First-principles data

Cu1 F6 Mg2 (space group Cmce, No. 64)
functional: r2SCAN meta-GGA
magnetisation: 0.12 T

S2 Te1 Ti2 (space group P21/m, No. 11)
functional: r2SCAN meta-GGA
magnetisation: 0.026 T
spin polarisation at Fermi level: -8 %